Computed values

crystal & system & method & remark & result \\
\hline
bond scission of adsorbed CH2CHCHCH2O that gives CH2CHCHCH2* and O* on iridium (211) & - & harmonic transition-state theory on optB88-vdW//rev-vdW-DF2 & the same calculation in rev-vdW-DF2 missed its lab check on barriers & log10 of the forward rate constant in s⁻¹ (200 °C) 2.0; log10 of the forward rate constant in s⁻¹ (300 °C) 4.1; log10 of the forward rate constant in s⁻¹ (400 °C) 5.6; log10 of the backward rate constant in s⁻¹ (300 °C, per site at unit coverages) -3.6 \\
the reaction CO* → C* + O* on Mo(110) precovered with 12.5 CO per nm² & 1.12 nm² cell & harmonic transition-state theory on RPBE//rev-vdW-DF2 & the barrier may be too high, as the path starts above the reactants' lowest state & log10 of the forward rate constant in s⁻¹ (200 °C) -7.4; log10 of the forward rate constant in s⁻¹ (300 °C) -3.9; log10 of the forward rate constant in s⁻¹ (400 °C) -1.5; log10 of the backward rate constant in s⁻¹ (300 °C, per site at unit coverages) -5.6; log10 of the reaction probability per collision from the gas (300 °C, if the layer doesn't block it) -21.3 \\
reaction HI* + O* → OH* + I* on Al-terminated γ-TiAl(110) & - & harmonic transition-state theory on optB88-vdW//rev-vdW-DF2 & the same calculation in rev-vdW-DF2 missed its lab check on barriers & log10 of the forward rate constant in s⁻¹ (200 °C, per site at unit coverages) 10.7; log10 of the forward rate constant in s⁻¹ (300 °C, per site at unit coverages) 10.9; log10 of the forward rate constant in s⁻¹ (400 °C, per site at unit coverages) 11.1 \\
bond scission of adsorbed CH3C(O)NC that gives CH2C(O)NC* and H* on ruthenium (10-15) & - & harmonic transition-state theory on rev-vdW-DF2 & this method missed its lab check on barriers & log10 of the forward rate constant in s⁻¹ (200 °C) 9.2; log10 of the forward rate constant in s⁻¹ (300 °C) 9.7; log10 of the forward rate constant in s⁻¹ (400 °C) 10.1; log10 of the backward rate constant in s⁻¹ (300 °C, per site at unit coverages) 7.2 \\
the reaction MoO(NH3)Cl4* → MoO(NH3)Cl3* + Cl* on Mo/N-terminated β-Mo2N(001) & - & harmonic transition-state theory on optB88-vdW//rev-vdW-DF2 & the same calculation in rev-vdW-DF2 missed its lab check on barriers & log10 of the forward rate constant in s⁻¹ (200 °C) 5.9; log10 of the forward rate constant in s⁻¹ (300 °C) 6.9; log10 of the forward rate constant in s⁻¹ (400 °C) 7.7; log10 of the backward rate constant in s⁻¹ (300 °C, per site at unit coverages) -12.3 \\
elementary step CH3O* → HCHO* + H* at the Ni/Si-terminated (111) surface of NiSi & - & harmonic transition-state theory on r²SCAN+rVV10//rev-vdW-DF2 & the same calculation in rev-vdW-DF2 missed its lab check on barriers & log10 of the forward rate constant in s⁻¹ (200 °C) -3.1; log10 of the forward rate constant in s⁻¹ (300 °C) -0.5; log10 of the forward rate constant in s⁻¹ (400 °C) 1.4; log10 of the backward rate constant in s⁻¹ (300 °C, per site at unit coverages) -2.0 \\
the reaction Al(C2H5)3I* → Al(C2H5)2I* + C2H5* on Al-terminated Al3Ta(110) & - & harmonic transition-state theory on r²SCAN+rVV10//rev-vdW-DF2 & the same calculation in rev-vdW-DF2 missed its lab check on barriers; the saddle is mainly another motion than the bond's breaking & log10 of the forward rate constant in s⁻¹ (200 °C) 7.7; log10 of the forward rate constant in s⁻¹ (300 °C) 8.6; log10 of the forward rate constant in s⁻¹ (400 °C) 9.2; log10 of the backward rate constant in s⁻¹ (300 °C, per site at unit coverages) 2.6 \\
reaction Al(CH3CH(CH2)CH3)2* + TiCpCl3* → Al(CH3CH(CH2)CH3)2Cl* + TiCpCl2* on Al-terminated Al3Ti(110) & - & harmonic transition-state theory on rev-vdW-DF2 & this method missed its lab check on barriers; the program warned about an electronic state; a lower minimum lies just before the saddle & log10 of the forward rate constant in s⁻¹ (200 °C, per site at unit coverages) 12.2; log10 of the forward rate constant in s⁻¹ (300 °C, per site at unit coverages) 12.0; log10 of the forward rate constant in s⁻¹ (400 °C, per site at unit coverages) 11.8 \\